Calculated properties

Formula  Space group  System  Theory  Mean distance from Zr to its 6 nearest neighbours [Å]
ZrTiMo2N4  Pmm2  1 + 1 superlattice  DFT (LDA)  2.220